PBEsol run on LaYPtCu [Amm2], cell parameters taken from LaYPtPd finished: near-Fermi-level density of states (DOS, window half-width ≈ 0.2 eV) = 0.780 states/eV per atom, average Fermi velocity = 3.885 10⁵ m/s, Drude ħω_p (rms average over x, y and z) = 4.069 eV, ρ_0λ averaged over transport directions = 13.30 10⁻¹⁶ Ω m²